Compound  Space group  System  Theory  Remark  Result
nitrogen-doped ZrO<sub>2</sub>, monoclinic P21/c polymorph, 6.25% anion-site substitution, 3.12% of O sites vacant as compensation  -  fully relaxed Zr<sub>32</sub>O<sub>58</sub>N<sub>4</sub> supercell  DFT-LDA  -  ⟨ε^S⟩, static relative permittivity 19.4; smallest principal component of the clamped static dielectric tensor 17.0; ε<sub>2</sub>^S (static, ε<sub>1</sub>^S ≤ ε<sub>2</sub>^S ≤ ε<sub>3</sub>^S, principal values) 20.0; greatest principal value of the static relative permittivity tensor at zero strain change 21.1
second transition state in the aqueous cleavage of the Si-Si bond of Si(GeH3)2(OH)-SiH3 (a cluster model of SiGe) by OH⁻  -  3 further explicit waters, etchant at 1 mol/L, associative path; at this point: Si-Si breaks  ωB97M-V/SMD//B3LYP-D4  -  Si–Si(leaving group) Wiberg bond index 0.34; intrinsic atomic orbital (IAO) charge on the Si center 1.02 e; IAO charge q(Si) of the leaving atom -0.17 e
clean (111) facet of Cu  -  reaction HfCl4 → HfCl3* + Cl* at a full inhibitor layer of butanethiol (bound by BuSH → C4H9S* + ½ H2; 6.1 per nm²), 1.48 nm² supercell  rev-vdW-DF2//r2SCAN+rVV10  not checked against measurements; a higher saddle may lie on the way; an inhibitor lifts off the surface, over an unknown barrier; includes a rearrangement of the surface; the inhibitors move aside, over an unknown barrier  apparent activation energy relative to the separated reactants 1.99 eV; surface reaction barrier starting from the adsorbed state 2.27 eV; TS energy on the inhibited surface relative to that on the uninhibited surface, each at its best site 2.63 eV
aqueous [InF5(H2O)]²⁻  -  octahedral, singlet  ωB97M-V/SMD//B3LYP-D4 with no outer waters  -  partial charge on In from IAO population analysis 1.64 e; mean IAO partial charge on the F ligands -0.75 e; net charge on the water ligand from IAO population analysis 0.13 e; IAO charge on the most positive H 0.430 e
amorphous In-Ga-Zn oxide (In:Ga:Zn = 4:1:1)  -  O atom (bonded to 3 In and 1 Ga; 3.53 Å from the defect) at an O vacancy (charge +2; the missing O was bonded to 3 In and 1 Ga; nearest metals Ga at 1.6 Å, In at 2.1 Å, In at 2.5 Å, In at 2.8 Å and In at 3.3 Å)  r2SCAN meta-GGA  not checked against measurements; a learned potential made the glass; without the cell's charged background, about 0.2 eV higher per unit of positive charge; with the core hole its sign may differ  initial-state chemical shift of the O 1s binding energy from its mean in the defect-free film 0.17 eV; initial-state contribution to the O 1s binding energy shift, referenced to the same atom with no defect present -0.04 eV
AlN  -  hafnium-on-aluminum substitution (Hf<sub>Al</sub>), ground-state configuration in each charge state  HSE06 hybrid DFT  the spin is unsure; not checked against measurements  defect level E(0/-1) − E<sub>v</sub>, hydrostatic strain with ΔV/V₀ = -1.5% 5.472 eV; defect level E(0/-1) − E<sub>v</sub>, hydrostatic strain with ΔV/V₀ = +1.5% 5.405 eV; Fermi level above E<sub>V</sub> at which the stable charge state changes between 0 and -1, with -2% biaxial strain in the (001) plane 5.801 eV; Fermi level above E<sub>V</sub> at which the stable charge state changes between 0 and -1, with +2% biaxial strain in the (001) plane 5.094 eV; thermodynamic transition level (0/-1) relative to the valence band maximum, uniaxial stress along [100] giving -1% strain, energetically preferred orientation 5.512 eV; thermodynamic transition level (0/-1) relative to the valence band maximum, uniaxial stress along [100] giving +1% strain, energetically preferred orientation 5.380 eV
S substituting for Si at the coincidence interface of tetragonal MoSi2(110) with N-terminated wurtzite AlN(000-1)  -  0.71 nm² of interface per solute atom, surface cell ratio 4:9, relative rotation 0.1°, residual AlN strain -2.8% / -3.1%  DFT (PBEsol)  the same calculation in r2SCAN missed its lab check; an idealized interface, with no sites tried inside the AlN; the conductor would break within itself first; the fracture surfaces are metastable  solute-induced change in the work of separation per solute atom in the Rice-Wang model, solute on the MoSi<sub>2</sub> side after fracture (negative = embrittling) -2.02 eV
α-cristobalite SiO2(101) with 4.9 single silanols per nm²  -  etch step (*O)3SiF + HF(g) + iPrOH(g) → (*O)2SiF2 + *OH + CH3(CH(CH3)(OH))(g) (HF breaking the Si-O back bond, with iPrOH as the proton's relay), 1.63 nm² cell  HSE06-D3(BJ)//r2SCAN+rVV10 with a ωB97M-V cluster correction  not checked against measurements  coadsorption energy E<sub>coads</sub> of both reactant molecules (negative = bound) -1.37 eV; reaction energy from separated reactants to separated products 0.15 eV; energy of reaction from infinitely separated reactants to surface-bound products prior to desorption -0.59 eV
monoclinic (P21/c) ZrO2 with In on 6.25% of the cation sites and compensating vacancies on 1.56% of the O sites  -  clamped to the polar phase's (001) plane at 0% biaxial strain, in its own lowest orientation, one quasi-random Zr30In2O63 cell  r2SCAN+rVV10  -  average Born effective charge of In 3.56 e; average Born effective charge of Zr 5.27 e; average Born effective charge of O -2.62 e
substitutional nitrogen impurity (N_O) in amorphous In-Ga-Zn-O of composition In:Ga:Zn = 2:2:1  -  n-type limit (E<sub>F</sub> at the CBM), chemical potentials set by ½N<sub>2</sub> and ½O<sub>2</sub>, original first shell of the O site: Ga at 1.79 Å, In at 2.10 and 2.12 Å  DD-PBE0  a learned potential made the glass; not checked against measurements, and a related check on crystals missed; one site in one model  E<sub>form</sub>, charge state +1 6.77 eV; E<sub>form</sub>, charge state -1 3.67 eV
clean (0001) facet of Co  -  reaction Mo(MeCp)(CO)2(NO) → O* + C8H7MoNO2* (Mo(MeCp)(CO)2(NO) = dicarbonyl(methylcyclopentadienyl)(nitrosyl)molybdenum), 0.84 nm² supercell  rev-vdW-DF2//r2SCAN+rVV10  not checked against measurements; other bonds change too  reaction energy with the products still adsorbed and the surface annealed, referenced to the separated reactants -5.20 eV
amorphous oxide of In and Ga in the atomic ratio 1:1  -  In atom (bonded to 6 O at 2.03 to 2.41 Å), quenched structure 4, no defects  LAK on r2SCAN geometries  such values missed their lab check, which had only other elements; a learned potential made the glass  quadrupole coupling constant C_Q of ¹¹⁵In -393 MHz
bare RuAl (110) substrate  -  surface Ru atom (bonded to 6 Al and 4 Ru, and to Cl of the adsorbate; 0.1 Å above the adsorbate-free surface's top heavy atom; one of 2 alike) beside intact adsorbed SiCl4, 1.00 nm⁻² coverage  RPBE ΔSCF on r2SCAN+rVV10 geometries  its lab check passed, but had no case like this; its calibration, in a metal, may not carry over; at best metastable, as a reacted form is lower  binding energy E<sub>b</sub> of the ruthenium 3d5/2 level with respect to the Fermi energy after calibration to one experimental line 278.69 eV
Si(nPr)Cl3 adsorbed on amorphous Si2N2O with 1.7 NH2, 3.4 OH and 3.4 NH per nm²  -  coverage 0.85 per nm², intact  r2SCAN+rVV10  one small patch, and a learned potential made the glass; the surface is metastable, as it has a lower form  q<sub>ads</sub> (Bader, net) 0.01 e; ΔE<sub>vac</sub> on adsorption 0.09 eV
hydroxyl-terminated α-Al<sub>2</sub>O<sub>3</sub>(0001) at a bridging OH coverage of 15.3 nm⁻²  -  Ge atom (bonded to 2 Cl, and to O of the surface) of intact adsorbed GeCl2, 0.73 nm⁻² coverage  PBEsol ΔSCF on r2SCAN+rVV10 geometries  not checked against measurements; a 3p hole stands in for the 3d one  Ge 3d5/2 BE shift from Ge with 2 bonded Cl neighbors in GeCl<sub>2</sub> vapor -3.17 eV
monoclinic HfO<sub>2</sub>  -  chromium-on-hafnium substitution (Cr<sub>Hf</sub>), charge +2, spin 1, about C1 symmetry, nucleus: O with 3 Hf at 2.05 to 2.14 Å, 5.23 Å from the atom with the most spin  r2SCAN on HSE06 geometries  a lower, rearranged state exists  C<sub>Q</sub>(¹⁷O) -1.14 MHz; Voronoi spin population of the atom 0.111 electrons
Ru<sub>2</sub>Si  Pnma, no. 62  ruthenium-on-silicon antisite defect (Ru<sub>Si</sub>)  LAK + defect scattering theory  not checked against measurements  average residual resistivity per at.% over crystal directions, dilute limit 44.6 μΩ cm per at.%
amorphous In-Ga oxide (In:Ga = 1:5)  -  Ga atom (bonded to 5 O; 2.47 Å from the defect) at interstitial H (charge -1; as H on metal; nearest metals Ga at 1.7 Å, In at 2.3 Å, Ga at 2.5 Å, In at 2.8 Å and In at 3.1 Å)  LAK on r2SCAN geometries  such values missed their lab check; a learned potential made the glass; usually not the lowest form at this charge  NQCC C_Q for Ga-71 -13.7 MHz
Ir  Fm-3m, no. 225  free-standing (100) nanofilm (thickness 1.16 nm), 6 atomic layers thick, top surface covered by an ordered nitrogen overlayer at 6.7 atoms nm⁻², T = 300 K, current ∥ [011], from atomic-sphere projections  r2SCAN meta-GGA  the adsorbed layer is unstable against desorbing as molecules  proportion of the total ballistic conductance G<sub>bal</sub> in the nitrogen adlayer 1.7 %; fraction of the ballistic conductance carried by layer 1 from the top 14.8 %; fraction of the ballistic conductance carried by layer 2 from the top 17.5 %; fraction of the ballistic conductance carried by layer 3 from the top 15.5 %; fraction of the ballistic conductance carried by layer 4 from the top 14.3 %; fraction of the ballistic conductance carried by layer 5 from the top 16.9 %
germanium (100) surface in the 2×1 reconstruction with one hydrogen atom at each end of every dimer  -  etch step (*Ge)2(*GeH)GeH + CF2(g) → (*Ge)2GeH-CF2-*GeH (CF2 inserting into the Ge-Ge dimer bond), 1.28 nm² surface cell  r2SCAN+rVV10  so low a frequency is only rough  lower bound on the magnitude of the TS imaginary frequency 151 cm⁻¹
the gas-phase dissociative electron attachment e⁻ + TaO(NH2) → Ta(NH2) + O⁻  -  -  ωB97M-V//ωB97X-D3(BJ)  not checked against measurements; spin-contaminated  thermochemical threshold at 0 K 6.39 eV
clean (111) facet of Pt  -  reaction HfCl4 → HfCl3* + Cl* at a full inhibitor layer of acetylacetone (enol) (bound by Hacac → C5H7O2* + ½ H2; 2.4 per nm²), less one molecule per cell,, 1.67 nm² supercell  optB88-vdW//r2SCAN+rVV10  not checked against measurements  energy change of reaction from isolated reactants to adsorbed products -1.41 eV
bare (101) surface of anatase TiO<sub>2</sub>  -  ordered monolayer of the sulfonic acid C4H10O3S (R-SO3H → RSO3* + H*, R = butyl, H* on a surface anion), surface density 2.58 molecules per nm², 1 in each cell  r2SCAN+rVV10 on rev-vdW-DF2 geometries  not checked against measurements  ΔE<sub>rxn</sub> per molecule (vs uncoated surface + gas, negative if favourable) -2.33 eV
oxidative-addition intermediate in the homogeneous gas reaction between W(CO)<sub>5</sub> and CH<sub>4</sub> that produces WH(CH<sub>3</sub>)(CO)<sub>5</sub>  -  spin singlet, new bonds made and old ones not yet broken, off-path  PW6B95-D3(BJ)//ωB97X-D3(BJ)  not checked against measurements  H(298 K) − ΣH(free reactants, 298 K) -38.4 kJ/mol